Calculations on a neutral Al antisite on the Ga site (site 4 of 5) in Ga5Al3P5As3 (P1) (32-atom supercell, referenced to the pure elements) with HSE06 yield a formation energy of -0.10 eV. Calculations on the (10-10) surface plane of Ni2Zn2Ge (P-3m1) (thickness t = 3.4 Å) with HSE06 yield a computed Eg of 0.00 eV. Calculations on the (101) surface plane of CsHS (I4/m) (thickness t = 12.0 Å) with rMS-RPBEl (remark: doubtful: it includes the strain energy of another functional's geometry) yield an E_surf of 0.08 J/m². With r2SCAN, we obtain for the (010) surface plane of Sr2Ir2CuSi3 (Amm2) (thickness t = 4.2 Å) an E_surf of 1.31 J/m². Calculations on Mg4CuGa (C2/c) with SevenNet-0 (machine-learned potential) yield a V/N of 19.9 Å^3/atom. Calculations on a (110) surface slab of Co2PtAl3 (roughly 8 angstroms thick, using the ordered phase's crystallographic axes, outermost aluminum atoms replaced by ruthenium) with HSE06 yield a total magnetic moment per atom of 1.01 μB/atom. Calculations on cubic perovskite BaRuO3 (Pm-3m) with LDA (remark: doubtful: it includes the strain energy of another functional's geometry) yield a formation energy per atom of -2.11 eV/atom. Calculations on a Sn atom occupying a Pb lattice site (site 1 of 4) in Pb7Se2Te5 (P-1) (1-in-14 replacement) with AM05 (remark: doubtful: it includes the strain energy of another functional's geometry) yield a substitution energy E_sub of 0.22 eV. Calculations on Ti2Cr2GaS8 (Imm2) with PBEsol yield a mean density of states in a window of roughly ±0.4 eV centred on EF of 0.345 states/eV per atom, a spin polarization near EF of -43.53 % and a maximum site-projected spin moment of 2.389 μ_B. Calculations on Ti2Co3NiSiGe3 (P1) with r2SCAN+rVV10 yield a computed Eg of 0.00 eV. With PBEsol, we obtain for a F atom occupying an O lattice site (2-fold site) in BaO8Cl2 (Fddd) (1-in-32 replacement) a substitution energy E_sub of -0.04 eV. Calculations on a neutral Se vacancy (site 2 of 3) in Pb4Se3Te (C2/m) (32-atom cell, from the pure elements) with MACE-MPA-0 (machine-learned potential) yield a formation energy of 1.86 eV. Calculations on a two-dimensional crystal of HfZrTiS6 (Cm) (2-layer slab) with HSE06+D3 yield a cleavage energy of 0.27 J/m². Calculations on a neutral Sc antisite on the Pd site in Mg2Sc2Pd (I4/mmm) (25-atom supercell, referenced to the pure elements) with r2SCAN yield a formation energy of 2.56 eV. Calculations on a (11-20) surface slab of Sr2LaTe3 (around 9 Å thick, {110} surface in the parent cubic setting) with HSE06 yield a computed Eg of 0.00 eV. With PBEsol, we obtain for a Li atom occupying an Au lattice site in Au2Ag7Sn3 (Amm2) (1-in-6 replacement) a substitution energy E_sub of -0.65 eV.